{"compound": "LaSi2", "space_group": "Cmmm, #65", "method": "r2SCAN", "net magnetization [μB per atom]": 0.00}
{"compound": "NaB3S", "space_group": "P4/mbm, #127", "method": "PBE", "net magnetization [μB per atom]": 0.00}
{"compound": "K2MgP2", "space_group": "P-42_1m, #113", "method": "r²SCAN+rVV10", "net magnetization [μB per atom]": 0.00}
{"compound": "LiRhGe", "space_group": "P4/nmm", "method": "r2SCAN", "net magnetization [μB per atom]": 0.00}